Computed values

| Formula | Symmetry | Case | Functional | Remark | Result |
|---|---|---|---|---|---|
| InGaZnO<sub>4</sub> | P2/m, no. 10 | Li–vacancy defect pair (LiZn–VIn), ordered arrangement of the alloy atoms | HSE06 | Li_Zn–v_In(0) can rearrange into a lower defect; the host may rearrange around Li_Zn–v_In(0); Li_Zn–v_In can rearrange into a lower defect; the host may rearrange around v_In(0) | binding energy (positive if they attract) (Li_Zn(0) + v_In(0) → Li_Zn–v_In(0)) 0.92 eV |
| ferroelectric orthorhombic HfO<sub>2</sub> | - | Sr–Y defect pair (SrHf–YHf) | r²SCAN | the host may rearrange around Sr_Hf–Y_Hf(+2); the host may rearrange around Sr_Hf(+2) | binding energy (positive if they attract) (Sr_Hf(+2) + Y_Hf(0) → Sr_Hf–Y_Hf(+2)) 0.24 eV |
| monoclinic ZrO2 | P21/c | C on O's site next to a vacancy of O | HSE06 | C_O–v_O(+8) is lower with its parts further apart; the host may rearrange around C_O–v_O(+8); C_O–v_O(+8) may not be converged; C_O(+6) may not be converged | binding energy (positive if they attract) (C_O(+6) + v_O(+2) → C_O–v_O(+8)) -2.09 eV |
| theta-Al<sub>2</sub>O<sub>3</sub> | - | Si–Si defect pair (SiAl–SiAl) | HSE06 | - | binding energy (positive if they attract) (Fermi level at the valence band's top) -0.41 eV; binding energy (positive if they attract) (Fermi level at mid-gap) -0.41 eV; binding energy (positive if they attract) (Fermi level at the conduction band's bottom) 1.26 eV; binding energy (positive if they attract) (between neutral defects) 1.53 eV |